{"formula": "BaSi", "sg": "No. 63", "case": "(001) surface, 8.3 Å film", "xc": "SCAN", "work function [eV]": 2.6}
{"formula": "IrRu", "sg": "No. 187", "case": "(11-20) surface, 9.5 Å film", "xc": "LDA", "work function [eV]": 4.7}
{"formula": "epsilon-TaN", "sg": "No. 189", "case": "(10-10) surface, 15.1 Å film", "xc": "r2SCAN", "work function [eV]": 3.7, "experiment": "TaN (phase not stated): work function 4.3 eV (film, approximate, gate metal)"}
{"formula": "ZnAg3", "sg": "P63/mmc", "case": "(0001) surface, 6.9 Å film", "xc": "r2SCAN", "work function [eV]": 4.4}
{"formula": "Ag5Li2", "sg": "No. 12", "case": "(100) surface, 14.6 Å film", "xc": "PBE", "work function [eV]": 3.9}
{"formula": "WRe2S6", "case": "sheet", "xc": "LDA", "remark": "doubtful: differences from other cells or methods may come from unequal k-meshes, smearings or other settings", "work function [eV]": 4.3}
{"formula": "body-centered tetragonal Sn", "sg": "No. 139", "case": "(110) surface, 20.1 Å film", "xc": "PBEsol", "work function [eV]": 4.1, "experiment": "Sn (phase not stated): work function 4.42 eV (relatively uncertain value, contact potential difference)"}
{"formula": "IrLaP", "sg": "No. 109", "case": "(110) surface, 5.8 Å film", "xc": "r2SCAN", "work function [eV]": 3.2}
{"formula": "LuLaN2", "sg": "No. 123", "case": "(110) surface, 7.5 Å film", "xc": "LDA", "work function [eV]": 2.9}
{"formula": "SnTi3Se8", "case": "2D form", "xc": "PBE", "remark": "doubtful", "work function [eV]": 5.3}
{"formula": "ZrHf2CN2", "sg": "No. 44", "case": "(010) surface, 9.2 Å film", "xc": "WC", "work function [eV]": 2.4}
{"formula": "MoWSi4", "sg": "No. 12", "case": "(100) surface, 15.6 Å film", "xc": "PBE", "work function [eV]": 4.5}